Computed values

With PBEsol, we obtain for I randomly substituted for Ta in Ta [Im-3m, #229] (concentration of 3.0 per 100 host sites) a density of 16.9 g/cm³ and a volume change from the perfect crystal with as many sites (uncertain by 0.5 points or more) of 0.8 %.
Calculations on a C atom (in a molecule with no bond to the surface; bonded to 2 H, N and C; one of 4 alike) of intact adsorbed Hf(NEtMe)4 on NH2- and NH-covered beta-phase Si3N4(0001) (6.0 and 6.0 per nm², respectively) (adsorbate coverage of 0.67 per nm²) with PBEsol ΔSCF on r2SCAN+rVV10 geometries (remark: not checked against measurements) yield a core-level C 1s binding-energy shift (relative to C bonded to 2 H, N and C in gaseous Hf(NEtMe)4) of -0.56 eV.
Calculations on vacancy-mediated iridium diffusion in NiAl [Pm-3m, #221] (from substitutional Ir on the Al sublattice plus an Al vacancy, the most stable pair having Ir on an Ni site) with r2SCAN (remark: not checked against measurements; a lower, disordered structure isn't counted; an upper bound; activation energies built on it missed their lab check) yield a migration barrier (in all three dimensions) of 2.35 eV and a top of the highest hop in which the guest moves (above the lowest guest-vacancy pair) of 1.29 eV.
Calculations on an O atom (bonded to 3 In and 1 Ga; 2.54 Å from the defect) at an O vacancy with one H 2.0 Å away (charge -1; as H on metal; the missing O was bonded to 1 In and 2 Ga; the metals nearest to the vacant site are In at 1.5 Å, Ga at 2.0 Å, Ga at 2.6 Å, Zn at 3.3 Å and Ga at 3.4 Å) in amorphous 2:3:1 indium-gallium-zinc oxide with r2SCAN (remark: not checked against measurements; a learned potential made the glass; it may ionize in a larger cell; metals trap two of the electrons, and in HSE06 such forms are almost never as stable as charge +1; without the cell's charged background, about 0.2 eV higher per unit of positive charge; with the core hole its sign may differ) yield an initial-state O 1s binding-energy shift (relative to its element's mean in the defect-free film) of -0.13 eV and an initial-state O 1s binding-energy shift (relative to the same atom without the defect) of -0.18 eV.